formula, symmetry, case, method, remark, result
Ni3Al, "Pm-3m, No. 221", "L1₂, sheared along [11-2] on (111), normal and other shear stresses relaxed", DFT-PBEsol, -, volume change (at 1.4% shear strain) 0.0 %; volume change (at 3.5% shear strain) 0.0 %; volume change (at 7% shear strain) 0.1 %; volume change (at 10.5% shear strain) 0.1 %
the reaction CH3CCH* → CH3C* + CH* on Co/Si-terminated CoSi2(110), -, -, optB88-vdW//rev-vdW-DF2, the same calculation in rev-vdW-DF2 missed its lab check, activation barrier from the adsorbed reactant 1.70 eV; energy of the transition state relative to the gas-phase reactant -0.74 eV
monoclinic HfO2, P21/c, "Ca on Hf's site next to interstitial H, charge 0, spin 1/2, about C1 symmetry, nucleus: Ca with 1 H at 2.18 Å and 7 O at 2.21 to 2.48 Å, part of the defect, 2.48 Å from the atom with the most spin", DFT-HSE06, "this charge is never the stable one; the sign means little, as η is near 1", quadrupole coupling eQVzz/h of ⁴³Ca -1.57 MHz; field-gradient asymmetry η 0.92
bare Ta(110), -, "Cl atom (in Cl4Ta; bonded to Ta, and to Ta of the surface; one of 2 alike) of the adsorbed product of the step TaCl5 → TaCl4* + Cl*, coverage 0.81 per nm²", PBEsol ΔSCF on r2SCAN+rVV10 geometries, not checked against measurements; the product may have lower forms, "core-level Cl 2p3/2 binding-energy shift (relative to Cl bonded to Ta in gaseous TaCl5, a mean over 5 such atoms, after adding the adsorbate-free surface's work function) -1.85 eV"
TiAlN2, "I41/amd, No. 141", "Fe-on-N substitution, alloy with an ordered atomic arrangement", DFT-r2SCAN, -, Bader charge of Fe -1.71 e; magnetic moment of Fe 0 μB; relaxation volume 10.6 Å³; shortest Fe-Ti distance 2.08 Å; shortest Fe-Al distance 2.12 Å; shortest Fe-N distance 2.30 Å
MoBr4 on CH3-precovered (6.5 nm⁻²) Si-terminated tetragonal MoSi2(112), -, lateral cell area: 1.24 nm², rev-vdW-DF2, "the surface itself rearranges; the layer rearranges into a higher form than its reference, and a lower one may exist; an adsorbed state may be short-lived; the layer has a lower arrangement that the search missed; may include a further rebuilding of the surface", longest Mo-Br bond length within the adsorbate 2.41 Å
alpha-Al2O3, -, "Cd-on-Al substitution, charge 0, spin 1/2, about C1 symmetry, nucleus: O with 3 Al at 1.83 to 1.95 Å and 1 Cd at 2.23 Å, 2.67 Å from the atom with the most spin", PBEsol on HSE06 geometries, -, isotropic ¹⁷O hyperfine coupling a -5.42 MHz; axial ¹⁷O hyperfine coupling b (A∥ = a + 2b) -12.1 MHz; quadrupole coupling eQVzz/h of ¹⁷O 2.08 MHz; net spin on the atom (in its Voronoi cell) 0.074 electrons
second transition state in the aqueous cleavage of the Si-O bond of Si(CH2OH)(OH)2-OSiH3 (a cluster model of a low-k film or a silane's monolayer) by water (helped by H3PO4), -, "3 further explicit waters, etchant at 1 mol/L, associative path; at this point: Si-O breaks and H transfer", ωB97M-V/SMD//B3LYP-D4, -, Si-O Wiberg bond order (bond to the leaving group) 0.41; intrinsic atomic orbital charge on the central Si 1.75 e; intrinsic atomic orbital charge on the leaving O -0.93 e
amorphous In-Ga-Zn-O (In:Ga:Zn = 2:1:3), -, "Ga atom (bonded to 5 O; 2.67 Å from the defect) at interstitial H (charge -1; as a hydroxyl; nearest metals Zn at 2.5 Å, Ga at 2.7 Å, Zn at 2.7 Å, In at 2.9 Å and In at 2.9 Å)", DFT-r2SCAN, "not checked against measurements; a learned potential made the glass; it may ionize in a larger cell; metals trap two of the electrons, and in HSE06 such forms are almost never as stable as charge +1; includes a lasting rearrangement of the glass; without the cell's charged background, about 0.2 eV higher per unit of positive charge; with the core hole its sign may differ", initial-state Ga 1s binding-energy shift (relative to its element's mean in the defect-free film) 0.05 eV; initial-state Ga 1s binding-energy shift (relative to the same atom without the defect) -0.13 eV
"MgO(111) after fluorination, with 13.1 bridging F/nm², plus 8.7 HF/nm² adsorbed", -, "reaction HF(g) → HF(surface, split or whole), A = 0.92 nm² per surface cell", HSE06//r2SCAN+rVV10, "not checked against measurements; a rebuilt layer, which a real surface needn't reach", mean reaction energy (from zero up to this coverage) -1.17 eV; mean reaction energy (from 6.6 per nm² up to this coverage) -1.36 eV
ferroelectric o-phase (Pca21) Hf0.5Zr0.5O2 (001) layer between two grounded Ti-terminated TiN (111) contacts, -, "8 cation planes thick, ordered alloy, rock-salt TiN strained to fit the film, abrupt single-domain model, polarization counted from cubic fluorite, with Al in place of the metal of the electrode's first plane at its top interface, at the bottom electrode", TASK on r2SCAN+rVV10 geometries, the same calculation in r2SCAN+rVV10 missed its lab check; electrons in the film probably pin an interface's barrier; includes any change in the interface's bonding, change in the electron barrier on polarization switching (pointing away from the electrode minus toward it) 0.71 eV
gas-phase dissociation Ti(tBu)(OMe)3⁺ → Ti(OMe)3 + tBu⁺, -, -, ωB97M-V//ωB97X-D3(BJ), not checked against measurements, dissociation energy at 0 K 1.49 eV
"SiF2 on ZrSi2(021) (axes c < a < b), Si termination", -, -, rev-vdW-DF2, this method missed its lab check, "adsorption energy (negative if bound) -2.09 eV; formation energy (against HF(g), SiH4(g) and H2(g)) -3.19 eV"
"substrate-free ZrO2 film 6 cation layers thick, cut parallel to the (001) plane of the antipolar Pbca crystal", -, "indexed on a 10.1 × 5.3 × 5.1 Å cell, bare, doped with 1 Al for Zr and 1 interstitial H per 53 Å² cell, dopants in the middle layers", one-shot HSE06 on r2SCAN+rVV10 orbitals and geometries, not checked against measurements; includes a lasting rearrangement of the host; includes a rearrangement of a face, solution energy (taking up corundum and H2O and giving off monoclinic ZrO2) 0.860 eV per Al
"aqueous conversion of [TeO(C2HO4)2(OH)3]⁻ (octahedral, singlet, ligand bound by 2 carboxyl O, protonated at carboxyl O ×2) to [TeO(C2O4)2(OH)]⁻ (octahedral, singlet, ligand bound by 4 carboxyl O)", -, "balanced by liquid water; ligand, in any protonation state: oxalate", PBE0-D3(BJ)/SMD//B3LYP-D4 with no outer waters, not checked against measurements, standard Gibbs energy change at 25 °C -28.6 kJ/mol
"NH2/NH-terminated β-Si3N4(0001) (6.0 NH2 nm⁻², 6.0 NH nm⁻²)", -, "band of the C-C stretch of CH bonded to two C (mixed with the bend of CH bonded to two C; the 2nd highest in wavenumber of 3 such; one mode per cell) at the reacting site after the step N-H* + SiPh(OMe)3 → N-SiPh(OMe)2* + MeOH, A_cell = 1.5 nm²", DFT-PBEsol, "not checked against measurements; the product may have lower forms; rough, from few k-points", "infrared intensity (per cell, summed over both in-plane directions) 0.8 km/mol"